compound & space group & functional & remark & result \\
\hline
Ru2HfSi & Fm-3m & HSE06 with spin–orbit coupling & - & intrinsic Seebeck coefficient at 600 K with DOS scattering 636 uV/K; intrinsic Seebeck coefficient at 900 K with DOS scattering 423 uV/K \\
SmCuSn & P63mc & hybrid DFT (HSE06) & - & intrinsic Seebeck coefficient at room temperature with DOS scattering 16 uV/K; intrinsic Seebeck coefficient at 600 K with DOS scattering 44 uV/K; intrinsic Seebeck coefficient at 900 K with DOS scattering 54 uV/K \\
SrZnSn & P6₃/mmc & HSE06 with spin–orbit coupling & - & intrinsic Seebeck coefficient at room temperature with DOS scattering 102 uV/K; intrinsic Seebeck coefficient at 600 K with DOS scattering 72 uV/K; intrinsic Seebeck coefficient at 900 K with DOS scattering 60 uV/K \\
TiSe₃ & P2₁/m & r²SCAN with spin–orbit coupling & The undoped crystal's own electrons and holes change the coefficient by 10 μV/K or more up to 10¹⁹ per cm³ at 300 K, up to 10²⁰ at 600 K and up to 10²⁰ at 900 K, and the second set's often at heavier doping and lower temperature too. Those values, of which some even have their sign reversed, hang on the gap, and on giving electrons and holes the same relaxation time. r2SCAN usually makes a gap too narrow. HSE06 gives these bands a gap of 0.46 eV & intrinsic Seebeck coefficient at room temperature with DOS scattering 102 uV/K; intrinsic Seebeck coefficient at 600 K with DOS scattering 26 uV/K; intrinsic Seebeck coefficient at 900 K with DOS scattering 5 uV/K \\
In4GeS4 & Pa-3 & r²SCAN with spin–orbit coupling & - & intrinsic Seebeck coefficient at 900 K with DOS scattering -860 uV/K \\
Sn₃GeTe₄ & R3m & r²SCAN with spin–orbit coupling & The undoped crystal's own electrons and holes change the coefficient by 10 μV/K or more up to 10¹⁸ per cm³ at 300 K, up to 10¹⁹ at 600 K and up to 10¹⁹ at 900 K, and the second set's often at heavier doping and lower temperature too. Those values hang on the gap, and on giving electrons and holes the same relaxation time. r2SCAN usually makes a gap too narrow. HSE06 gives these bands a gap of 0.17 eV & intrinsic Seebeck coefficient at room temperature with DOS scattering 88 uV/K; intrinsic Seebeck coefficient at 600 K with DOS scattering 100 uV/K; intrinsic Seebeck coefficient at 900 K with DOS scattering 81 uV/K \\
Be₂SnGeP₄ & I4̄ & HSE06 with spin–orbit coupling & - & intrinsic Seebeck coefficient at 900 K with DOS scattering 134 uV/K \\
Bi₂Sb₂S₃ & R3̄m & r²SCAN with spin–orbit coupling & The undoped crystal's own electrons and holes change the coefficient by 10 μV/K or more up to 10¹⁸ per cm³ at 300 K, up to 10²⁰ at 600 K and up to 10²⁰ at 900 K, and the second set's often at heavier doping and lower temperature too. Those values, of which some even have their sign reversed, hang on the gap, and on giving electrons and holes the same relaxation time. r2SCAN usually makes a gap too narrow. HSE06 gives these bands a gap of 0.20 eV & intrinsic Seebeck coefficient at room temperature with DOS scattering -102 uV/K; intrinsic Seebeck coefficient at 600 K with DOS scattering -48 uV/K; intrinsic Seebeck coefficient at 900 K with DOS scattering -30 uV/K \\
PtGeSe3 & C2/m & r²SCAN with spin–orbit coupling & The undoped crystal's own electrons and holes change the coefficient by 10 μV/K or more up to 10¹⁸ per cm³ at 900 K, and the second set's often at heavier doping and lower temperature too. Those values hang on the gap, and on giving electrons and holes the same relaxation time. r2SCAN usually makes a gap too narrow. HSE06 gives these bands a gap of 1.34 eV & intrinsic Seebeck coefficient at 600 K with DOS scattering -608 uV/K; intrinsic Seebeck coefficient at 900 K with DOS scattering -418 uV/K \\
Ti₂Pt₂GaSb & I4̄2d & r²SCAN with spin–orbit coupling & The undoped crystal's own electrons and holes change the coefficient by 10 μV/K or more up to 10¹⁸ per cm³ at 600 K and up to 10¹⁹ at 900 K, and the second set's often at heavier doping and lower temperature too. Those values hang on the gap, and on giving electrons and holes the same relaxation time. HSE06 gives these bands a gap of 1.34 eV & intrinsic Seebeck coefficient at 600 K with DOS scattering -423 uV/K; intrinsic Seebeck coefficient at 900 K with DOS scattering -218 uV/K \\
HgCdS₂ & P4̄m2 & r²SCAN with spin–orbit coupling & The undoped crystal's own electrons and holes change the coefficient by 10 μV/K or more up to 10¹⁸ per cm³ at 600 K and up to 10¹⁹ at 900 K, and the second set's often at heavier doping and lower temperature too. Those values, of which some even have their sign reversed, hang on the gap, and on giving electrons and holes the same relaxation time. r2SCAN usually makes a gap too narrow. HSE06 gives these bands a gap of 1.22 eV & intrinsic Seebeck coefficient at 600 K with DOS scattering -479 uV/K; intrinsic Seebeck coefficient at 900 K with DOS scattering -304 uV/K \\
Sc₃OsC₄ & C2/m & HSE06 with spin–orbit coupling & - & intrinsic Seebeck coefficient at room temperature with DOS scattering -15 uV/K; intrinsic Seebeck coefficient at 600 K with DOS scattering -9 uV/K; intrinsic Seebeck coefficient at 900 K with DOS scattering 4 uV/K \\
Sb16Se21S3 & P-1 & r²SCAN with spin–orbit coupling & The undoped crystal's own electrons and holes change the coefficient by 10 μV/K or more up to 10¹⁸ per cm³ at 900 K, and the second set's often at heavier doping and lower temperature too. Those values hang on the gap, and on giving electrons and holes the same relaxation time. r2SCAN usually makes a gap too narrow & intrinsic Seebeck coefficient at 600 K with DOS scattering -775 uV/K; intrinsic Seebeck coefficient at 900 K with DOS scattering -539 uV/K \\
Rb₂Pt₃S₄ & Fmmm & r²SCAN with spin–orbit coupling & - & intrinsic Seebeck coefficient at 900 K with DOS scattering -150 uV/K \\
Ag₅(AsO₄)F₂ & Amm2 & HSE06 with spin–orbit coupling & - & intrinsic Seebeck coefficient at 600 K with DOS scattering -947 uV/K; intrinsic Seebeck coefficient at 900 K with DOS scattering -636 uV/K \\
As₂Te₂S & P1̄ & HSE06 with spin–orbit coupling & - & intrinsic Seebeck coefficient at 600 K with DOS scattering -379 uV/K; intrinsic Seebeck coefficient at 900 K with DOS scattering -308 uV/K \\